Relaxed structures from a DFT study of interstitial He at the C core of the basal 90° Shockley partial in SiC (P63mc)

They can include metastable forms and reference structures, such as a clean host or a free molecule. Learned potentials proposed many of the starting structures, and made any amorphous part.

The defect in the dipole's cell (C448HeSi448, charge +2), relaxed in r2SCAN:
897
Lattice="19.5527 -20.1928 -1.5565 17.7566 20.1928 1.5522 0 0 12.3107" pbc="T T T"
C 8.889 -5.503 -0.065
C 17.572 -17.964 -0.011
Si 19.369 -17.339 -0.007
C 19.452 -15.449 -0.009
Si 15.941 -14.789 -0.01
Si 21.243 -14.823 -0.01
C 15.969 -12.903 -0.011
C 21.282 -12.921 -0.012
Si 14.207 -12.269 -0.012
Si 19.513 -12.287 -0.011
Si 24.853 -12.313 -0.018
C 14.204 -10.399 -0.013
C 19.52 -10.395 -0.011
C 24.865 -10.4 -0.013
Si 12.43 -9.785 -0.015
Si 17.743 -9.764 -0.011
Si 23.084 -9.759 -0.011
Si 28.433 -9.768 -0.015
C 12.412 -7.914 -0.02
C 17.722 -7.872 -0.011
C 23.076 -7.846 -0.009
C 28.441 -7.835 -0.009
Si 8.883 -7.35 -0.037
Si 14.172 -7.28 -0.013
Si 19.49 -7.242 -0.01
Si 24.857 -7.206 -0.008
Si 30.234 -7.214 -0.016
C 14.132 -5.404 -0.01
C 19.439 -5.351 -0.008
C 24.831 -5.289 -0.004
C 30.258 -5.292 -0.02
Si 10.644 -4.886 -0.021
Si 5.405 -4.814 -0.023
Si 15.876 -4.748 -0.007
Si 21.202 -4.711 -0.009
Si 32.08 -4.697 -0.011
Si 26.619 -4.632 0.027
C 10.653 -3.055 -0.012
C 5.483 -2.929 -0.023
C 15.779 -2.857 0
C 21.093 -2.812 -0.011
C 32.157 -2.787 -0.015
Si 13.992 -2.254 0.001
Si 3.784 -2.24 0.01
Si 19.27 -2.2 -0.006
Si 24.655 -2.132 0.011
Si 30.374 -2.123 -0.027
C 13.795 -0.366 0.025
C 19.068 -0.313 -0.003
C 35.994 -0.304 -0.002
C 26.569 -2.689 0.082
C 4.045 -0.347 0.071
Si 5.925 0.241 0.123
Si 11.997 0.226 0.066
Si 27.196 0.551 0.338
Si 9.394 0.187 1.171
C 8.066 -3.027 1.357
Si 25.061 0.539 1.43
C 8.972 2.091 1.412
C 20.225 -17.98 1.535
Si 22.038 -17.362 1.538
C 22.117 -15.467 1.531
C 16.803 -15.431 1.528
Si 23.92 -14.853 1.524
Si 18.585 -14.805 1.529
C 13.325 -12.881 1.528
C 18.622 -12.911 1.528
C 23.952 -12.941 1.523
Si 16.857 -12.278 1.527
Si 22.178 -12.297 1.527
C 11.549 -10.408 1.525
C 16.86 -10.397 1.527
C 22.191 -10.395 1.528
C 27.539 -10.411 1.523
Si 9.773 -9.802 1.522
Si 15.085 -9.773 1.526
Si 20.409 -9.763 1.528
Si 25.76 -9.76 1.526
C 9.765 -7.94 1.51
C 15.064 -7.892 1.525
C 20.392 -7.862 1.529
C 25.762 -7.835 1.53
Si 11.529 -7.321 1.525
Si 16.825 -7.256 1.528
Si 22.167 -7.23 1.53
Si 27.548 -7.198 1.534
C 6.254 -5.456 1.514
C 11.509 -5.461 1.528
C 16.776 -5.371 1.53
C 22.121 -5.332 1.531
C 27.556 -5.272 1.544
Si 8.027 -4.875 1.455
Si 13.242 -4.786 1.528
Si 18.529 -4.727 1.531
Si 23.892 -4.684 1.533
Si 29.381 -4.668 1.532
C 2.881 -2.872 1.541
C 13.171 -2.896 1.54
C 18.42 -2.833 1.534
C 23.784 -2.784 1.533
C 29.449 -2.762 1.533
Si 6.362 -2.363 1.522
Si 11.398 -2.309 1.523
Si 16.616 -2.218 1.54
Si 21.943 -2.181 1.532
Si 33.11 -2.181 1.53
C 21.709 -0.295 1.529
C 33.34 -0.284 1.511
Si 19.899 0.331 1.539
Si 35.158 0.341 1.531
Si 29.931 0.408 1.513
C 14.394 2.179 1.549
C 19.733 2.221 1.541
Si 5.179 2.795 1.546
Si 10.766 2.756 1.516
Si 16.161 2.824 1.545
Si 21.47 2.872 1.54
Si 31.862 2.903 1.543
C 5.247 4.696 1.537
C 10.692 4.659 1.533
C 16.074 4.714 1.543
C 21.4 4.751 1.544
C 31.92 4.782 1.543
Si 7.056 5.306 1.51
Si 12.473 5.316 1.541
Si 17.841 5.358 1.542
Si 23.146 5.41 1.549
Si 28.428 5.466 1.547
C 7.077 7.228 1.528
C 12.446 7.227 1.541
C 17.801 7.252 1.543
C 23.121 7.284 1.546
C 28.427 7.325 1.542
Si 10.655 7.85 1.539
Si 16.014 7.871 1.543
Si 21.342 7.891 1.544
Si 26.652 7.923 1.546
C 10.658 9.77 1.542
C 16.008 9.766 1.544
C 21.329 9.766 1.542
C 26.644 9.779 1.537
Si 14.229 10.4 1.544
Si 19.557 10.397 1.543
Si 24.867 10.387 1.539
C 14.25 12.309 1.547
C 19.57 12.287 1.544
C 24.865 12.252 1.534
Si 16.039 12.928 1.547
Si 21.346 12.899 1.541
C 16.091 14.824 1.549
C 21.385 14.78 1.542
Si 17.889 15.448 1.549
Si 27.655 -2.113 1.594
C 11.165 -0.422 1.586
C 1.333 -0.318 1.552
C 16.408 -0.331 1.556
Si 3.145 0.302 1.567
Si 14.587 0.287 1.576
C 3.346 2.193 1.552
C 30.084 2.291 1.554
C 24.921 2.381 1.551
Si 26.666 3.003 1.594
C 26.668 4.848 1.569
C 17.996 17.347 1.556
Si 16.249 17.991 1.553
C 28.153 -0.245 1.699
C 6.724 -0.531 1.753
C 8.235 -0.521 2.458
Si 8.797 -2.35 2.902
Si 8.882 -7.336 3.044
C 8.877 -5.477 3.018
Si 10.616 -4.826 3.047
Si 24.685 -2.133 3.044
C 30.78 -0.252 3.02
C 24.415 -0.244 3.004
Si 7.932 2.718 2.981
C 7.953 4.642 3.028
C 17.568 -17.964 3.067
Si 19.366 -17.338 3.071
C 19.449 -15.448 3.068
Si 15.951 -14.777 3.068
Si 21.241 -14.822 3.068
C 15.976 -12.896 3.067
C 21.281 -12.921 3.066
Si 14.21 -12.271 3.068
Si 19.511 -12.287 3.067
Si 24.854 -12.315 3.059
C 14.207 -10.402 3.066
C 19.52 -10.396 3.067
C 24.866 -10.401 3.064
Si 12.432 -9.79 3.063
Si 17.742 -9.765 3.067
Si 23.084 -9.76 3.066
Si 28.433 -9.767 3.065
C 12.419 -7.924 3.058
C 17.721 -7.873 3.067
C 23.077 -7.847 3.068
C 28.441 -7.834 3.073
Si 14.174 -7.281 3.062
Si 19.489 -7.243 3.068
Si 24.858 -7.207 3.068
Si 30.234 -7.215 3.075
C 14.135 -5.405 3.063
C 19.438 -5.352 3.071
C 24.832 -5.292 3.069
C 30.26 -5.292 3.084
Si 5.405 -4.82 3.064
Si 15.877 -4.747 3.07
Si 21.201 -4.712 3.07
Si 32.084 -4.704 3.075
Si 26.621 -4.634 3.073
C 5.488 -2.943 3.072
C 10.57 -2.93 3.054
C 15.779 -2.855 3.076
C 21.089 -2.816 3.071
C 32.172 -2.8 3.08
C 26.574 -2.692 3.071
Si 3.777 -2.25 3.081
Si 13.989 -2.253 3.082
Si 19.269 -2.202 3.074
Si 30.401 -2.13 3.071
C 3.957 -0.352 3.112
C 13.732 -0.371 3.134
C 19.064 -0.315 3.074
C 35.99 -0.303 3.078
Si 5.75 0.236 3.143
Si 0.5 0.322 3.095
Si 17.256 0.313 3.086
Si 22.549 0.365 3.051
Si 32.556 0.373 3.06
C 6.058 2.127 3.07
C 11.697 2.128 3.093
C 17.079 2.205 3.082
C 22.36 2.248 3.08
C 32.703 2.258 3.079
C 27.528 2.374 3.141
Si 13.469 2.792 3.091
Si 18.83 2.846 3.079
Si 24.07 2.938 3.101
Si 34.487 2.877 3.079
Si 29.281 3.005 3.088
C 13.386 4.688 3.082
C 18.746 4.731 3.081
C 24.034 4.802 3.098
C 29.3 4.85 3.082
Si 9.759 5.276 3.066
Si 15.163 5.34 3.083
Si 20.502 5.378 3.082
Si 31.072 5.442 3.081
Si 25.783 5.453 3.103
C 9.758 7.206 3.076
C 15.126 7.242 3.082
C 20.466 7.264 3.082
C 25.772 7.313 3.088
Si 7.978 7.859 3.071
Si 13.335 7.859 3.082
Si 18.684 7.88 3.082
Si 23.994 7.909 3.084
Si 29.312 7.926 3.081
C 13.333 9.767 3.083
C 18.673 9.766 3.082
C 23.984 9.772 3.079
Si 11.553 10.414 3.082
Si 16.898 10.399 3.083
Si 22.211 10.393 3.08
C 11.567 12.341 3.085
C 16.917 12.298 3.085
C 22.216 12.271 3.08
Si 13.366 12.946 3.085
Si 18.698 12.918 3.084
Si 23.989 12.87 3.073
C 18.749 14.808 3.087
C 13.408 14.851 3.086
Si 20.536 15.426 3.084
Si 15.219 15.464 3.088
C 15.319 17.366 3.09
Si 18.905 17.978 3.095
Si 11.886 0.21 3.176
He 9.921 0.828 3.181
Si 27.853 0.573 3.414
Si 8.283 0.211 4.312
C 8.051 -3.005 4.494
Si 29.992 0.545 4.502
C 8.764 2.098 4.529
C 20.222 -17.978 4.609
Si 22.034 -17.358 4.613
C 22.116 -15.464 4.605
C 16.802 -15.433 4.607
Si 23.918 -14.85 4.599
Si 18.585 -14.806 4.608
C 13.323 -12.887 4.607
C 18.622 -12.912 4.607
C 23.952 -12.939 4.598
Si 16.858 -12.278 4.607
Si 22.178 -12.296 4.603
C 11.55 -10.408 4.602
C 16.86 -10.396 4.606
C 22.19 -10.395 4.605
C 27.538 -10.412 4.6
Si 9.773 -9.803 4.597
Si 15.085 -9.771 4.604
Si 20.409 -9.762 4.606
Si 25.76 -9.759 4.604
C 9.766 -7.942 4.582
C 15.063 -7.889 4.603
C 20.394 -7.86 4.607
C 25.76 -7.833 4.608
Si 11.528 -7.318 4.588
Si 16.825 -7.255 4.606
Si 22.17 -7.227 4.607
Si 27.543 -7.19 4.612
C 6.255 -5.462 4.596
C 11.507 -5.455 4.58
C 16.774 -5.371 4.609
C 22.128 -5.326 4.608
C 27.534 -5.249 4.623
Si 8.018 -4.865 4.554
Si 13.249 -4.796 4.601
Si 18.528 -4.728 4.61
Si 23.904 -4.677 4.607
Si 29.337 -4.62 4.609
C 2.883 -2.866 4.622
C 13.186 -2.917 4.61
C 18.418 -2.834 4.613
C 23.817 -2.767 4.601
C 29.334 -2.636 4.606
Si 11.417 -2.363 4.625
Si 6.366 -2.307 4.61
Si 16.616 -2.218 4.617
Si 21.955 -2.18 4.605
Si 33.122 -2.181 4.61
C 1.347 -0.318 4.644
C 16.42 -0.331 4.624
C 21.715 -0.295 4.587
C 33.346 -0.285 4.607
Si 14.61 0.289 4.642
Si 19.898 0.331 4.607
Si 35.156 0.34 4.617
Si 25.117 0.398 4.59
C 3.359 2.188 4.637
C 14.41 2.182 4.625
C 19.729 2.22 4.618
C 24.962 2.287 4.629
C 30.134 2.386 4.621
Si 10.695 2.697 4.613
Si 5.197 2.781 4.631
Si 16.169 2.827 4.622
Si 21.465 2.871 4.617
Si 31.894 2.943 4.62
C 10.658 4.624 4.614
C 5.253 4.686 4.618
C 16.078 4.716 4.62
C 21.398 4.752 4.621
C 26.665 4.836 4.645
C 31.937 4.808 4.62
Si 7.063 5.293 4.591
Si 12.457 5.298 4.617
Si 17.843 5.359 4.62
Si 23.141 5.421 4.626
Si 28.427 5.456 4.629
C 7.079 7.221 4.606
C 12.438 7.217 4.619
C 17.803 7.253 4.621
C 23.118 7.291 4.623
C 28.427 7.318 4.622
Si 10.653 7.851 4.616
Si 16.016 7.872 4.621
Si 21.34 7.894 4.621
Si 26.652 7.921 4.624
C 10.658 9.771 4.619
C 16.008 9.766 4.621
C 21.328 9.768 4.62
C 26.644 9.777 4.614
Si 14.23 10.402 4.621
Si 19.556 10.398 4.621
Si 24.868 10.389 4.616
C 14.25 12.311 4.623
C 19.569 12.287 4.622
C 24.867 12.257 4.611
Si 16.039 12.928 4.624
Si 21.345 12.898 4.62
C 16.091 14.825 4.626
C 21.384 14.778 4.621
Si 17.889 15.449 4.627
C 17.996 17.349 4.633
Si 16.248 17.992 4.631
Si 27.39 -2.085 4.662
C 6.562 -0.413 4.696
Si 3.171 0.298 4.67
Si 26.667 2.985 4.668
C 11.05 -0.535 4.832
C 26.899 -0.237 4.764
C 9.485 -0.548 5.495
Si 8.974 -2.382 5.964
C 17.572 -17.964 6.144
Si 19.369 -17.339 6.149
C 19.452 -15.448 6.147
Si 15.941 -14.789 6.145
Si 21.243 -14.823 6.146
C 15.969 -12.903 6.144
C 21.282 -12.921 6.144
Si 14.207 -12.269 6.144
Si 19.513 -12.287 6.144
Si 24.852 -12.312 6.138
C 14.204 -10.399 6.142
C 19.52 -10.395 6.144
C 24.864 -10.4 6.142
Si 12.43 -9.785 6.14
Si 17.743 -9.764 6.144
Si 23.083 -9.759 6.144
Si 28.433 -9.767 6.14
C 12.412 -7.914 6.135
C 17.722 -7.872 6.145
C 23.076 -7.846 6.146
C 28.441 -7.835 6.146
Si 8.883 -7.349 6.119
Si 14.172 -7.28 6.142
Si 19.49 -7.242 6.146
Si 24.857 -7.206 6.147
Si 30.234 -7.214 6.139
C 8.889 -5.502 6.09
C 14.131 -5.404 6.145
C 19.439 -5.351 6.148
C 30.258 -5.291 6.135
Si 10.643 -4.884 6.134
Si 5.405 -4.814 6.134
Si 15.876 -4.748 6.148
Si 21.202 -4.71 6.147
Si 32.08 -4.697 6.144
C 10.652 -3.054 6.143
C 5.482 -2.929 6.138
C 21.093 -2.812 6.145
C 32.157 -2.787 6.14
Si 30.374 -2.123 6.128
C 24.274 -0.261 6.108
C 30.64 -0.225 6.084
Si 22.5 0.361 6.136
Si 32.505 0.376 6.129
C 11.696 2.123 6.15
Si 7.941 2.733 6.102
C 7.954 4.652 6.133
Si 9.758 5.283 6.149
Si 7.977 7.859 6.148
C 24.831 -5.289 6.152
Si 26.619 -4.632 6.183
C 15.779 -2.856 6.155
C 26.569 -2.688 6.237
Si 13.991 -2.253 6.156
Si 3.783 -2.239 6.168
Si 19.269 -2.2 6.15
Si 24.655 -2.132 6.167
C 13.794 -0.365 6.181
C 4.04 -0.346 6.231
C 19.068 -0.313 6.154
C 35.994 -0.304 6.153
Si 11.996 0.229 6.227
Si 0.492 0.324 6.171
Si 17.248 0.312 6.167
C 6.088 2.14 6.19
C 17.077 2.204 6.164
C 22.354 2.248 6.154
C 32.694 2.257 6.156
C 27.517 2.357 6.218
Si 13.472 2.795 6.155
Si 18.829 2.844 6.16
Si 24.068 2.941 6.15
Si 34.483 2.874 6.159
Si 29.272 2.962 6.176
C 13.386 4.689 6.157
C 18.746 4.73 6.16
C 24.033 4.803 6.159
C 29.294 4.824 6.167
Si 15.163 5.339 6.157
Si 20.502 5.377 6.161
Si 31.066 5.434 6.16
Si 25.783 5.451 6.177
C 9.759 7.211 6.154
C 15.126 7.241 6.158
C 20.466 7.263 6.16
C 25.772 7.312 6.165
Si 13.335 7.858 6.157
Si 18.684 7.88 6.16
Si 23.994 7.909 6.162
Si 29.312 7.927 6.159
C 13.334 9.765 6.159
C 18.672 9.766 6.16
C 23.984 9.772 6.156
Si 11.555 10.409 6.159
Si 16.898 10.399 6.161
Si 22.211 10.393 6.158
C 11.573 12.33 6.163
C 16.917 12.298 6.163
C 22.216 12.27 6.157
Si 13.368 12.943 6.164
Si 18.698 12.918 6.162
Si 23.99 12.868 6.152
C 13.414 14.847 6.167
C 18.749 14.809 6.164
Si 20.536 15.429 6.163
Si 15.223 15.462 6.166
C 15.326 17.364 6.17
Si 18.906 17.978 6.176
Si 5.916 0.243 6.286
Si 27.196 0.551 6.493
Si 9.405 0.208 7.351
C 8.069 -3.025 7.513
Si 8.028 -4.874 7.61
Si 25.061 0.54 7.586
C 8.967 2.099 7.572
C 20.224 -17.98 7.691
Si 22.037 -17.361 7.695
C 22.116 -15.466 7.687
C 16.803 -15.431 7.684
Si 23.919 -14.851 7.68
Si 18.585 -14.805 7.684
C 13.325 -12.881 7.683
C 18.622 -12.911 7.683
C 23.952 -12.94 7.678
Si 16.857 -12.278 7.682
Si 22.178 -12.296 7.682
C 11.549 -10.408 7.68
C 16.86 -10.397 7.682
C 22.19 -10.395 7.683
C 27.539 -10.41 7.679
Si 9.773 -9.802 7.677
Si 15.085 -9.773 7.682
Si 20.409 -9.763 7.684
Si 25.76 -9.76 7.681
C 9.765 -7.94 7.665
C 15.064 -7.891 7.68
C 20.392 -7.862 7.685
C 25.762 -7.835 7.685
Si 11.53 -7.321 7.679
Si 16.825 -7.255 7.683
Si 22.167 -7.23 7.685
Si 27.548 -7.198 7.689
C 6.255 -5.455 7.67
C 11.509 -5.462 7.682
C 16.775 -5.37 7.686
C 22.121 -5.332 7.687
C 27.556 -5.272 7.7
Si 13.242 -4.785 7.683
Si 18.528 -4.727 7.687
Si 23.892 -4.684 7.688
Si 29.381 -4.668 7.688
C 2.881 -2.871 7.698
C 13.169 -2.894 7.694
C 18.419 -2.832 7.69
C 23.784 -2.784 7.689
C 29.449 -2.762 7.688
Si 6.369 -2.359 7.68
Si 11.395 -2.309 7.678
Si 16.613 -2.217 7.696
Si 21.943 -2.181 7.687
Si 33.11 -2.181 7.685
Si 27.655 -2.113 7.75
C 11.156 -0.42 7.745
C 1.333 -0.317 7.709
C 16.403 -0.331 7.714
C 21.709 -0.295 7.685
C 33.34 -0.284 7.666
Si 3.144 0.303 7.727
Si 14.576 0.286 7.738
Si 19.899 0.331 7.695
Si 35.157 0.341 7.687
Si 29.931 0.408 7.669
C 3.345 2.194 7.71
C 14.39 2.178 7.707
C 19.733 2.221 7.697
C 30.084 2.291 7.71
C 24.921 2.381 7.707
Si 5.176 2.797 7.704
Si 10.754 2.758 7.675
Si 16.159 2.823 7.702
Si 21.47 2.872 7.696
Si 31.862 2.903 7.698
Si 26.666 3.003 7.749
C 5.246 4.697 7.694
C 10.689 4.661 7.689
C 16.072 4.713 7.698
C 21.4 4.751 7.7
C 26.668 4.848 7.725
C 31.92 4.782 7.698
Si 7.055 5.31 7.669
Si 12.471 5.315 7.696
Si 17.84 5.357 7.698
Si 23.147 5.41 7.705
Si 28.428 5.466 7.702
C 7.076 7.231 7.685
C 12.445 7.226 7.697
C 17.801 7.251 7.698
C 23.121 7.284 7.701
C 28.427 7.325 7.697
Si 10.655 7.851 7.694
Si 16.014 7.87 7.699
Si 21.342 7.891 7.699
Si 26.652 7.923 7.701
C 10.658 9.771 7.698
C 16.007 9.765 7.7
C 21.329 9.766 7.697
C 26.644 9.779 7.692
Si 14.229 10.4 7.7
Si 19.557 10.397 7.699
Si 24.867 10.387 7.694
C 14.25 12.309 7.702
C 19.57 12.287 7.7
C 24.866 12.252 7.689
Si 16.039 12.928 7.702
Si 21.346 12.899 7.697
C 16.091 14.824 7.705
C 21.385 14.78 7.698
Si 17.889 15.448 7.705
C 17.996 17.347 7.712
Si 16.249 17.991 7.709
C 6.738 -0.523 7.913
C 28.153 -0.245 7.855
C 8.272 -0.525 8.62
Si 8.806 -2.356 9.057
Si 7.942 2.719 9.13
C 17.568 -17.964 9.223
Si 19.365 -17.338 9.226
C 19.449 -15.447 9.224
Si 15.951 -14.777 9.223
Si 21.241 -14.821 9.223
C 15.976 -12.896 9.223
C 21.281 -12.92 9.221
Si 14.21 -12.271 9.223
Si 19.511 -12.286 9.222
Si 24.855 -12.315 9.215
C 14.207 -10.402 9.221
C 19.52 -10.395 9.223
C 24.866 -10.401 9.22
Si 12.433 -9.79 9.218
Si 17.742 -9.765 9.222
Si 23.084 -9.76 9.222
Si 28.433 -9.767 9.22
C 12.418 -7.924 9.213
C 17.721 -7.873 9.223
C 23.077 -7.847 9.223
C 28.441 -7.834 9.229
Si 8.882 -7.337 9.199
Si 14.174 -7.281 9.217
Si 19.489 -7.243 9.224
Si 24.858 -7.207 9.224
Si 30.234 -7.215 9.231
C 8.877 -5.478 9.172
C 14.134 -5.405 9.218
C 19.438 -5.352 9.226
C 24.833 -5.292 9.224
C 30.26 -5.292 9.239
Si 5.407 -4.818 9.219
Si 10.617 -4.829 9.202
Si 15.875 -4.745 9.225
Si 21.201 -4.712 9.226
Si 32.084 -4.704 9.23
Si 26.621 -4.634 9.228
C 5.491 -2.94 9.227
C 10.574 -2.935 9.209
C 15.774 -2.852 9.232
C 21.088 -2.815 9.226
C 32.172 -2.8 9.235
C 26.574 -2.692 9.227
Si 3.78 -2.249 9.236
Si 13.981 -2.247 9.239
Si 19.268 -2.201 9.23
Si 24.685 -2.133 9.199
Si 30.401 -2.13 9.227
C 19.063 -0.315 9.23
C 30.78 -0.252 9.175
C 35.99 -0.303 9.233
C 24.415 -0.243 9.16
Si 17.254 0.313 9.241
Si 22.549 0.365 9.207
Si 32.556 0.373 9.215
C 6.064 2.13 9.226
C 11.666 2.12 9.243
C 17.079 2.205 9.238
C 22.361 2.248 9.236
C 32.703 2.258 9.234
Si 13.457 2.782 9.245
Si 18.829 2.846 9.234
Si 34.486 2.877 9.234
Si 29.281 3.005 9.243
C 7.953 4.642 9.184
C 13.38 4.681 9.237
C 18.746 4.731 9.236
C 29.3 4.85 9.237
Si 9.759 5.277 9.223
Si 15.159 5.335 9.238
Si 20.501 5.378 9.237
Si 31.072 5.442 9.237
C 9.758 7.207 9.232
C 15.124 7.239 9.238
C 20.466 7.264 9.237
C 25.772 7.313 9.244
Si 7.978 7.86 9.227
Si 13.334 7.858 9.238
Si 18.683 7.88 9.237
Si 23.994 7.909 9.239
Si 29.312 7.926 9.236
C 13.332 9.766 9.239
C 18.673 9.766 9.237
C 23.984 9.771 9.234
Si 11.553 10.414 9.237
Si 16.898 10.399 9.238
Si 22.211 10.393 9.236
C 11.567 12.341 9.241
C 16.917 12.298 9.24
C 22.216 12.271 9.235
Si 13.366 12.946 9.24
Si 18.698 12.918 9.239
Si 23.99 12.87 9.228
C 18.749 14.808 9.242
C 13.408 14.851 9.242
Si 20.536 15.427 9.24
Si 15.219 15.464 9.243
C 15.319 17.366 9.246
C 3.964 -0.35 9.267
C 13.705 -0.365 9.293
Si 5.761 0.24 9.303
Si 11.822 0.22 9.34
Si 0.499 0.323 9.251
C 27.528 2.374 9.297
Si 24.071 2.938 9.257
C 24.035 4.802 9.253
Si 25.783 5.453 9.259
Si 18.905 17.978 9.251
Si 27.853 0.573 9.57
Si 8.336 0.213 10.443
C 8.054 -3.008 10.646
C 9.766 -7.943 10.738
Si 11.528 -7.319 10.743
C 11.508 -5.456 10.735
Si 8.019 -4.868 10.709
C 21.715 -0.295 10.742
Si 25.117 0.398 10.746
Si 29.992 0.545 10.657
C 8.795 2.08 10.661
Si 7.064 5.292 10.746
C 20.223 -17.978 10.764
Si 22.035 -17.358 10.768
C 22.116 -15.464 10.761
C 16.802 -15.433 10.762
Si 23.919 -14.851 10.754
Si 18.585 -14.806 10.763
C 13.323 -12.887 10.762
C 18.622 -12.912 10.762
C 23.952 -12.94 10.754
Si 16.857 -12.278 10.762
Si 22.178 -12.296 10.759
C 11.55 -10.408 10.757
C 16.859 -10.396 10.762
C 22.191 -10.395 10.76
C 27.539 -10.412 10.756
Si 9.773 -9.803 10.752
Si 15.085 -9.771 10.76
Si 20.409 -9.762 10.761
Si 25.76 -9.76 10.759
C 15.063 -7.889 10.758
C 20.394 -7.86 10.762
C 25.76 -7.833 10.763
Si 16.824 -7.255 10.761
Si 22.17 -7.227 10.762
Si 27.543 -7.19 10.768
C 6.255 -5.463 10.751
C 16.774 -5.37 10.763
C 22.128 -5.326 10.764
C 27.534 -5.249 10.778
Si 13.249 -4.796 10.757
Si 18.527 -4.727 10.765
Si 23.904 -4.677 10.763
Si 29.337 -4.62 10.765
C 2.883 -2.865 10.776
C 13.184 -2.917 10.766
C 18.417 -2.833 10.768
C 23.817 -2.767 10.756
C 29.334 -2.636 10.761
Si 11.416 -2.364 10.778
Si 6.373 -2.3 10.763
Si 16.614 -2.217 10.771
Si 21.955 -2.18 10.76
Si 33.122 -2.181 10.766
Si 27.39 -2.085 10.818
C 6.59 -0.404 10.844
C 1.348 -0.318 10.798
C 16.416 -0.331 10.778
C 33.346 -0.284 10.762
Si 3.174 0.298 10.824
Si 14.601 0.287 10.793
Si 19.899 0.331 10.761
Si 35.156 0.341 10.773
C 3.362 2.188 10.792
C 14.405 2.18 10.778
C 19.729 2.22 10.773
C 24.962 2.287 10.784
C 30.134 2.386 10.777
Si 10.686 2.683 10.756
Si 5.201 2.781 10.786
Si 16.166 2.826 10.776
Si 21.465 2.871 10.772
Si 31.894 2.943 10.775
Si 26.667 2.985 10.823
C 10.656 4.618 10.768
C 5.254 4.686 10.773
C 16.076 4.714 10.775
C 21.398 4.752 10.776
C 26.665 4.836 10.8
C 31.937 4.808 10.775
Si 12.454 5.294 10.773
Si 17.842 5.358 10.775
Si 23.141 5.421 10.781
Si 28.427 5.456 10.785
C 7.079 7.22 10.761
C 12.437 7.214 10.774
C 17.802 7.252 10.776
C 23.118 7.291 10.778
C 28.427 7.318 10.777
Si 10.653 7.851 10.771
Si 16.015 7.87 10.776
Si 21.34 7.894 10.776
Si 26.653 7.921 10.78
C 10.658 9.771 10.775
C 16.008 9.766 10.776
C 21.328 9.768 10.775
C 26.644 9.777 10.77
Si 14.23 10.402 10.777
Si 19.557 10.398 10.776
Si 24.868 10.388 10.771
C 14.25 12.311 10.779
C 19.57 12.287 10.777
C 24.867 12.256 10.766
Si 16.039 12.928 10.779
Si 21.345 12.899 10.775
C 16.091 14.825 10.781
C 21.385 14.779 10.776
Si 17.889 15.449 10.782
C 17.995 17.349 10.789
Si 16.247 17.992 10.786
C 26.899 -0.237 10.92
C 11.03 -0.534 10.985
C 9.484 -0.561 11.654
Si 8.973 -2.392 12.12
C 30.64 -0.225 12.239
C 24.274 -0.261 12.263
Si 0.493 0.324 12.325
Si 17.249 0.313 12.319
Si 22.5 0.361 12.291
Si 32.505 0.376 12.285
C 6.096 2.138 12.342
C 11.697 2.119 12.296
C 17.077 2.204 12.317
C 22.354 2.248 12.309
C 32.694 2.257 12.312
Si 7.955 2.721 12.25
Si 13.472 2.794 12.308
Si 18.829 2.844 12.314
Si 24.068 2.941 12.306
Si 34.483 2.874 12.315
Si 29.272 2.962 12.331
C 7.958 4.644 12.284
C 13.386 4.688 12.312
C 18.746 4.73 12.315
C 24.033 4.803 12.314
C 29.294 4.824 12.322
Si 9.761 5.279 12.302
Si 15.163 5.339 12.312
Si 20.501 5.377 12.315
Si 31.066 5.434 12.315
Si 25.783 5.451 12.332
C 9.759 7.208 12.309
C 15.126 7.24 12.314
C 20.466 7.263 12.315
C 25.772 7.312 12.32
Si 7.978 7.859 12.303
Si 13.335 7.858 12.312
Si 18.684 7.88 12.315
Si 23.994 7.908 12.317
Si 29.312 7.927 12.314
C 13.334 9.764 12.314
C 18.673 9.766 12.315
C 23.984 9.771 12.311
Si 11.555 10.409 12.315
Si 16.898 10.399 12.316
Si 22.211 10.392 12.313
C 11.573 12.33 12.318
C 16.917 12.298 12.317
C 22.216 12.27 12.313
Si 13.368 12.943 12.319
Si 18.699 12.918 12.317
Si 23.99 12.867 12.307
C 13.414 14.847 12.322
C 18.749 14.809 12.319
Si 20.536 15.429 12.318
Si 15.222 15.462 12.322
C 15.326 17.364 12.325
Si 18.907 17.979 12.331
C 27.517 2.357 12.373
